When near-interface V_O, a-Al2O3 on bixbyite In2O3(001) (4.0 Å from interface 1 in a-Al2O3, coordinated by 3 Al) is calculated with r²SCAN (remark: one site in one model; one charge is only metastable; the same calculation in HSE06 missed its lab check), the ε(+1/0) above E_V of bixbyite In2O3 is 2.38 eV.